First-principles data

Crystal & Symmetry & Functional & net spin moment [μB/atom] \\
\hline
Y4NiSb & P21/m & DFT (r2SCAN) & 0.13 \\
NH4Cu(HSeO3)2Cl & Pnma & DFT (r2SCAN) & 0.00 \\
Ag3BrF3 & C2/m & DFT (r2SCAN) & 0.09 \\
K2Cu2PuSe4 & C2/m & r²SCAN+rVV10 & 0.00 \\
ScZr2In & P4/mmm & DFT (r2SCAN) & 0.00 \\
YFe3Si2 & P63/mmc & DFT (r2SCAN) & 0.98 \\
TaCrPt14 & P4/mmm & DFT (r2SCAN) & 0.00 \\
Rb4FeSbCl12 & P4/mmm & r²SCAN+U+rVV10 & 0.00 \\
Ba-Rh-Zn compound Ba6RhZn2 & P2_1/c & DFT (r2SCAN) & 0.04 \\
Ni8Pt2Sn & C2/m & DFT (r2SCAN) & 0.44 \\
NiCo3O8 (nickel cobalt oxide) & C2/m & r²SCAN+U & 0.00 \\
NaLi2CeBr6 (sodium lithium cerium bromide) & R3 & r²SCAN+U & 0.10 \\
La2MnPt3Ge4 & P-4m2 & DFT (r2SCAN) & 0.00 \\
TlUSeS2 & Pmmn & r²SCAN+rVV10 & 0.20 \\
Sc2HfVO6 (scandium hafnium vanadium oxide) & R3 & r²SCAN+U & 0.00 \\
ScFeGe (scandium iron germanide) & I4/mmm & DFT (r2SCAN) & 0.00 \\